1. Sr2FeNiO6 (space group Fm-3m, cubic): r2SCAN lattice constant a 7.594 Å
2. PtNi2Si4(11-20) slab (space group R-3m, rhombohedral), 9.2 Å film: PBEsol (remark: doubtful) density of states within about 0.2 eV of the Fermi level 0.281 states/eV per atom
3. SrCuZnGe2 (space group P4/nmm, tetragonal): PBEsol bulk modulus 71 GPa
4. SrPdIn2Ga2 (space group Cmc21, orthorhombic): PET-OMat-S (machine-learned potential) formation energy -0.44 eV/atom
5. AgGaSTe (space group Cc), (010) surface, 12.7 Å film: HISS calculated smallest direct gap 2.535 eV
6. Zr8C3N4O (space group R-3m, rhombohedral), Si on the C site, 1 in 6: r2SCAN density of states within about 0.4 eV of the Fermi level 0.276 states/eV per atom
7. Zr3GeO8 (space group I-42m, tetragonal), Mg on the Zr site (8-fold site), 1 in 6: r2SCAN net spin moment of the cell 2 μB, largest spin moment on one atom 0.189 μB
8. PtCu2Al2 (space group P3m1), neutral Pt vacancy, 30-atom cell: r2SCAN mean outward shift of the defect site's first shell of neighbours -0.018 Å, largest shift of a host atom 0.154 Å
9. TaNb7N4 (space group P3m1), neutral N vacancy (site 1 of 4), 48-atom cell, from the pure elements: PBEsol formation energy 3.54 eV
10. Mg4Zn3O7 (space group Imm2, orthorhombic), N on the O site (site 4 of 7), 14.3% N: LDA (remark: doubtful) net spin moment of the cell 0.310 μB, largest spin moment on one atom 0.216 μB
11. Fe2Co3, (0001) film, about 10 Å thick ({111} on the underlying cubic axes), with Ru for the outermost Fe: PBEsol magnetic moment 0.75 μB/atom
12. WSi7C8 (space group Pm): GFN1-xTB (tight binding) density of states within about 0.4 eV of the Fermi level 0.129 states/eV per atom
13. Mg5CuO6 (space group C2/m, monoclinic), Au on the Cu site, 1 in 4: HSE06 (remark: doubtful: it includes the strain energy of another functional's geometry) substitution energy 3.44 eV
14. NaBS2 (space group R-3c, rhombohedral), Sb on the S site (2-fold site), 1 in 24: PBEsol net spin moment of the cell 1 μB, largest spin moment on one atom 0.163 μB
15. YPtAg2 (space group I4/mmm, tetragonal), neutral Pt-on-Y antisite defect, 36-atom cell, from the pure elements: r²SCAN+D3(BJ)-ATM+SOC (remark: doubtful: it includes the strain energy of another functional's geometry) formation energy 3.14 eV
16. SrMgZnGa2 (space group I-4m2), Al substituting for Ga, 25% Al: TASK density of states within about 0.4 eV of the Fermi level 0.372 states/eV per atom